three-coordinated Si defect (2 × Si, 1 × O neighbors) near the interface of Si(001) with HfSiO₄, 0.7 Å into the Si from interface 1, the upper (001) face of Si against HfSiO4, total charge 0, reaction: Si• + HF → Si-F + H by r2SCAN (remark: one path at one site in one model; the released atom ends up bonded, not free; not checked against measurements) => initial-state energy relative to the isolated neutral dangling bond and gas-phase HF -0.32 eV, E_TS relative to neutral DB + HF(g) 0.64 eV, E_FS relative to neutral DB + HF(g) -1.20 eV